Calculated properties

[a collision-limit estimate on ωB97M(2)//PBE0-D3(BJ)] gas-phase reaction In(tfac)3 → In(tfac)2 + tfac, tfac: trifluoroacetylacetonato (remark: not checked against measurements): log10 of an upper bound on the high-pressure rate constant in s⁻¹ (200 °C) = -21.1, log10 of an upper bound on the high-pressure rate constant in s⁻¹ (300 °C) = -13.7, log10 of an upper bound on the high-pressure rate constant in s⁻¹ (400 °C) = -8.5
[transition-state theory on r²SCAN+rVV10] Y2Si2O7 in the amorphous state, reaction Si-O + H2O → Si-OH + H-O of one molecule with one Si-O bond, at one typical 1.64 Å bond of the attacked SiO4 unit, leaving O shared by 1 Si and 2 Y, its other bonds at 97° and 124° to this one (remark: not checked against measurements; a learned potential made the glass; other bonds change too; the highest of 2 saddles; includes the molecule's move from another atom, where it may react more easily; a higher saddle may lie on the way; no tunnelling or back reaction): log10 of the prefactor in s⁻¹ (including the zero-point term, 25 °C) = 14.1, log10 of the prefactor in s⁻¹ (including the zero-point term, 400 °C) = 13.7, log10 of the prefactor in s⁻¹ (including the zero-point term, 900 °C) = 13.6
[ωB97M-V//PBE0-D3(BJ)] the gas-phase reaction SeClI → SeCl + I (remark: spin-orbit coupling is treated only roughly): bond dissociation enthalpy at 298 K = 141.6 kJ/mol, Gibbs energy of reaction at 298 K and 1 bar = 110 kJ/mol, Gibbs energy of reaction at 500 K and 1 bar = 88 kJ/mol, Gibbs energy of reaction at 700 K and 1 bar = 66 kJ/mol
[r2SCAN] monoclinic HfO2 (P2_1/c, monoclinic), interstitial copper, total magnetic moment 0 μB for q = +3 and 1 μB for q = +2 (remark: this method missed its lab check): transition level above valence band (+3/+2) = 0.28 eV, transition level below conduction band (+3/+2) = 4.30 eV
[transition-state theory on HSE06-D3(BJ)//r²SCAN+rVV10] clean (001) surface of germanium with 2×1 periodicity, reaction SiH2Cl2(g) → SiHCl2* + H* (dissociative adsorption) at the two atoms of one dimer (bare Ge and bare Ge), periodic surface cell, 2.56 nm² (remark: r2SCAN+rVV10 missed its lab check on barriers): log10 of the rate of crossing the barrier in s⁻¹ (from the gas at 1 Torr, per free site, 300 °C) = 0.9, log10 of the rate of crossing the barrier in s⁻¹ (from the gas at 1 Torr, per free site, 400 °C) = 0.9, log10 of the rate of crossing the barrier in s⁻¹ (from the gas at 1 Torr, per free site, 500 °C) = 1.0, log10 of the rate constant of crossing the barrier in s⁻¹ (from the adsorbed state, 300 °C) = 6.9, log10 of the rate constant of crossing the barrier in s⁻¹ (from the adsorbed state, 400 °C) = 7.6, log10 of the rate constant of crossing the barrier in s⁻¹ (from the adsorbed state, 500 °C) = 8.1
[r2SCAN] amorphous InGaO_x (In/Ga = 1/1), O atom (bonded to 1 In and 2 Ga; 3.09 Å from the defect) at an O vacancy holding one H (charge +1; as H on metal; the missing O was bonded to 1 In and 2 Ga; nearest metals Ga at 1.8 Å, In at 2.0 Å, Ga at 2.7 Å, Ga at 3.0 Å and In at 3.2 Å) (remark: such values missed their lab check; a learned potential made the glass): quadrupole coupling C_Q of ¹⁷O = 5.67 MHz, field-gradient asymmetry η = 0.56
[r²SCAN+rVV10] Sc-substituted wurtzite AlN (16.7% cation-site substitution), film orientation (0001), -3% biaxial strain, Al40Sc8N48 simulation cell, one quasi-random structure (remark: this method missed its lab check): electromechanical coupling kt² = 4.3 %
[RPBE] S on the Al sublattice at the Σ5 (310)[001] symmetric tilt GB of Cu3Au-type Al3Sc, area per solute atom of 1.06 nm² (remark: not checked against measurements): segregation energy from a substitutional site in bulk Al3Sc (negative if bound) (most stable site) = -1.70 eV